First-principles data

Crystal & Case & Functional & Remark & Polar ejection angle θ of HfF5 at the moment of escape [degrees] & E_trans,∥(HfF5) on clearing the surface [eV] & Internal (rotational + vibrational) kinetic energy of the ejected HfF5 as it comes clear [eV] & E_kin of the slab at the instant the ejected HfF5 clears the surface [eV] & Displacement of the most displaced slab atom as the departing HfF5 clears the surface [angstrom] \\
\hline
rearranged form of amorphous HfO2 with F, then modified (O replaced by 2 F: 1.7 per nm²) & recoil ejection of HfF from the surface, kick along the outward normal to the group HfF as a whole, which has 1 Hf-O and 6 Hf-F bonds to the surface and whose Hf lies 1.76 Å below the highest atom, 1.19 nm² cell at 0 K, one trajectory after a recoil of 16.27 eV & r²SCAN molecular dynamics & may be off, as the trajectory didn't conserve energy well; a learned potential made the glass & 10 & 0.16 & 1.31 & 1.32 & 1.41 \\